Calculated properties

formula & case & method & mean H–Hf distance (defect H to 2 Hf neighbours) [Å] & mean N–Hf distance (defect N to 4 Hf neighbours) [Å] \\
\hline
ferroelectric orthorhombic hafnium oxide & H$_{\mathrm{i}}$–N$_{\mathrm{O}}$ complex, charge -2, at a 4-fold site of O, C1 symmetry & HSE06 at r²SCAN's lattice & 1.991 & 2.119 \\